Calculated properties

* Ca2CdO3(001) (space group No. 71), film thickness 20.0 Å: LDA ionization potential 3.76 eV
* ScSiSe3 (space group No. 148), atomically thin sheet, N = 2 layers: r2SCAN ionization potential 6.44 eV
* CdHgS2 (space group R3m), (11-20) surface, 8.3 Å film: LDA ionization potential 6.00 eV
* EuVO4 (space group I41/a), (001) surface, 5.7 Å film: r2SCAN ionization potential 7.20 eV
* Ca2FeO3Br (space group No. 129), atomically thin sheet, 1L: HSE06+D3(BJ) (remark: not the ground state) ionization potential 5.59 eV
* MgZn3Te4, film, in (11-20) orientation,, thickness of about 11 Å, with substitution of the outermost Te by Se: PBEsol ionization potential 5.40 eV
* MgInBr3 (space group Pnma), (010) surface, 3.9 Å film: HSE06 ionization potential 6.73 eV
* MgZn2Te3 (space group C2221), (110) surface, 17.7 Å film: HLE16 ionization potential 7.00 eV
* BiInF6 (space group R-3), (11-20) surface, 11.7 Å film: BEEF-vdW ionization potential 8.92 eV
* NaP (sodium monophosphide), film, in (001) orientation,, thickness of about 10 Å, with substitution of the outermost Na by K: r2SCAN ionization potential 1.56 eV
* SnGeSe2 (space group No. 14), atomically thin sheet, N = 2 layers: TM ionization potential 4.68 eV
* ScGaN2(010) (space group No. 12), film thickness 4.6 Å: HSE12s (remark: doubtful: the cell's symmetry or starting geometry may have kept it from a lower structure) ionization potential 4.08 eV
* TlHBr2, film, in (100) orientation,, ca. 7 Å thick, in the ordered crystal's own setting, outermost Br sites occupied by Cl: HISS+SOC ionization potential 6.91 eV
* CdIn4As4Se(11-20) (space group No. 160), film thickness 4.3 Å: r2SCAN ionization potential 5.39 eV
* TiSiC2 (space group P3m1), (11-20) surface, 6.5 Å film: HSE06 ionization potential 4.56 eV
* In2Ga3P2Sb3(010) (space group No. 8), film thickness 4.2 Å: HSE06 ionization potential 5.44 eV
* In3Ga2AsSb4(100) (space group No. 44), film thickness 4.4 Å: BEEF-vdW ionization potential 4.96 eV
* In4AlP2As3(010) (space group No. 8), film thickness 8.4 Å: HISS ionization potential 5.84 eV
* α-divanadium pentoxide(100) (space group No. 59), film thickness 8.8 Å: HISS ionization potential 8.99 eV
* NaHClBr (space group Cm), (010) surface, 8.8 Å film: PBEsol ionization potential 6.86 eV
* BaSrSeTe(11-20) (space group No. 160), film thickness 11.6 Å: r2SCAN ionization potential 4.10 eV
* BaCF(010) (space group No. 12), film thickness 8.7 Å: HSE06 ionization potential 4.93 eV
* SrZrPdTe3(010) (space group No. 11), film thickness 4.1 Å: BEEF-vdW ionization potential 4.96 eV
* In2Al3Sb5 (space group Imm2), (100) surface, 8.9 Å film: rev-vdW-DF2 ionization potential 4.94 eV
* CsNa2H2F(010) (space group No. 71), film thickness 4.6 Å: PBEsol ionization potential 4.18 eV
* In2Al3P2As3(100) (space group No. 5), film thickness 9.1 Å: r2SCAN+SOC ionization potential 4.80 eV
* CaAg2SnS4(100) (space group No. 121), film thickness 15.3 Å: r2SCAN+D3(BJ)-ATM ionization potential 5.88 eV
* InSb3Se6(010) (space group No. 11), film thickness 4.1 Å: N12 ionization potential 4.81 eV
* CsTlO2 (space group R-3m), (11-20) surface, 3.5 Å film: PBEsol ionization potential 4.25 eV
* Ge3Si (space group Pmc21), (010) surface, 20.6 Å film, hydrogen-capped: PBEsol ionization potential 4.17 eV
* CdClI, bromine-for-chlorine substitution in a sheet, 1/12 substitution: PBEsol ionization potential 6.39 eV
* RbNaCdO2 (space group C2/c), (001) surface, 4.8 Å film: r2SCAN ionization potential 2.83 eV